First-principles data

Crystal & Symmetry & Method & Remark & Result \\
\hline
Mg$_{2}$Cd$_{2}$Se$_{3}$S & Pmm2, No. 25 & DFT (PBEsol) & - & hole effective mass m$_{h}$* harmonically averaged over directions 0.545 m0; Voigt–Reuss–Hill shear modulus 38.66 GPa; VRH-averaged elastic modulus E 98.12 GPa; highest zone-center phonon frequency of the computed cell 253.9 cm^-1; ΔH$_{mix}$ relative to MgCdS$_{2}$ (Pmmn) and MgCdSe$_{2}$ (Pmmn) 5.053 meV per atom; ν$_{VRH}$ 0.269 \\
MgZn$_{2}$SSe$_{2}$ & I-4m2, No. 119 & BEEF-vdW & - & hole effective mass m$_{h}$* harmonically averaged over directions 0.374 m0; Voigt–Reuss–Hill shear modulus 23.08 GPa; VRH-averaged elastic modulus E 60.63 GPa; elastic stiffness c11 93.62 GPa; elastic stiffness c12 23.61 GPa \\
Cu$_{2}$SiTeS$_{2}$ & Cc, No. 9 & hybrid DFT (HSE06) & doubtful: the gap is so narrow that the bands may be inverted & hole effective mass m$_{h}$* harmonically averaged over directions 0.764 m0 \\
InSiP & R3m, No. 160 & TM & - & hole effective mass m$_{h}$* harmonically averaged over directions 0.235 m0 \\
LiNbS$_{3}$ & R3c, No. 161 & MS-B86bl & - & hole effective mass m$_{h}$* harmonically averaged over directions 0.836 m0 \\
AuAlSSe & I2$_{1}$2$_{1}$2$_{1}$, No. 24 & hybrid DFT (HSE06) & doubtful & hole effective mass m$_{h}$* harmonically averaged over directions 0.632 m0 \\
Ba2ZrPdO6 & Fm-3m & DFT (PBEsol) & doubtful & hole effective mass m$_{h}$* harmonically averaged over directions 2.421 m0 \\
Cu2ZnIn2Se4S & Cm & DFT (r2SCAN) & doubtful: the gap is so narrow that the bands may be inverted & hole effective mass m$_{h}$* harmonically averaged over directions 0.164 m0 \\
Rb$_{2}$H$_{2}$S & C2/c, No. 15 & AM05 & doubtful & hole effective mass m$_{h}$* harmonically averaged over directions 3.123 m0 \\
Na$_{2}$TlInCl$_{4}$ & P2/m, No. 10 & DFT (PBEsol) & doubtful & hole effective mass m$_{h}$* harmonically averaged over directions 1.078 m0 \\
SrSbH & R3m, No. 160 & GLLB-SC & - & hole effective mass m$_{h}$* harmonically averaged over directions 0.282 m0 \\
LiAg2NbS4 & P-42m & DFT (r2SCAN) & - & hole effective mass m$_{h}$* harmonically averaged over directions 0.830 m0; highest zone-center phonon frequency of the computed cell 443.4 cm^-1 \\
LiRhSe$_{2}$ & R-3m, No. 166 & DFT-LDA & - & hole effective mass m$_{h}$* harmonically averaged over directions 1.686 m0 \\
CuZn$_{2}$AlTe$_{4}$ & I-42m, No. 121 & r²SCAN+D4 & - & hole effective mass m$_{h}$* harmonically averaged over directions 0.320 m0 \\
LaPbSbO$_{6}$ & P312, No. 149 & DFT (r2SCAN) & doubtful & hole effective mass m$_{h}$* harmonically averaged over directions 3.444 m0 \\
Hf$_{3}$ZrO$_{8}$ & Pm, No. 6 & AM05 & - & hole effective mass m$_{h}$* harmonically averaged over directions 1.092 m0 \\
LiTlS & P4/nmm, No. 129 & rev-vdW-DF2 & doubtful & hole effective mass m$_{h}$* harmonically averaged over directions 0.899 m0 \\
CsRbCa$_{2}$Sb$_{2}$ & P4mm, No. 99 & DFT (PBEsol) & doubtful & hole effective mass m$_{h}$* harmonically averaged over directions 0.942 m0 \\
AlGa$_{3}$Se$_{2}$S$_{2}$ & Pm, No. 6 & rVV10 & - & hole effective mass m$_{h}$* harmonically averaged over directions 0.247 m0; Voigt–Reuss–Hill shear modulus 18.10 GPa; VRH-averaged elastic modulus E 46.01 GPa; highest zone-center phonon frequency of the computed cell 398.9 cm^-1; ΔH$_{mix}$ relative to Ga$_{2}$SeS (P2/m) and Al$_{2}$SeS (P2/m) -11.93 meV per atom; ν$_{VRH}$ 0.271 \\
Cs$_{2}$K$_{2}$Cd$_{2}$Te$_{3}$Se & C2, No. 5 & DFT (PBEsol) & doubtful & hole effective mass m$_{h}$* harmonically averaged over directions 0.322 m0 \\
CdZn$_{3}$S$_{3}$Se & R3m, No. 160 & DFT (PBEsol) & - & hole effective mass m$_{h}$* harmonically averaged over directions 0.352 m0; Voigt–Reuss–Hill shear modulus 26.98 GPa; VRH-averaged elastic modulus E 71.62 GPa; elastic stiffness c11 106.4 GPa; elastic stiffness c12 51.75 GPa \\
HfMoWO8 & P3m1 & rVV10 & doubtful: it relaxed to a cell whose proportions differ from the given one's by over 8% & hole effective mass m$_{h}$* harmonically averaged over directions 3.084 m0; highest zone-center phonon frequency of the computed cell 999.7 cm^-1; ΔH$_{mix}$ relative to HfW$_{2}$O$_{8}$ (P-3m1) and HfMo$_{2}$O$_{8}$ (P-3m1) 0.244 meV per atom \\
Be$_{2}$SSe & I-42d, No. 122 & vdW-DF3-opt1 & - & hole effective mass m$_{h}$* harmonically averaged over directions 0.566 m0 \\
Ag$_{2}$FeInO$_{4}$ & C2/m, No. 12 & DFT (r2SCAN) & doubtful & hole effective mass m$_{h}$* harmonically averaged over directions 1.267 m0 \\